We ran MACE-MPA-0+D3(BJ) (machine-learned potential) on ordered As2S1.5Se1.5 (space group Cm) (-2.25% equibiaxial strain in (100)) and found that its total energy per atom referenced to zero strain is 5.211 meV atom⁻¹ and its average in-plane stress (tensile positive) is -1.647 GPa.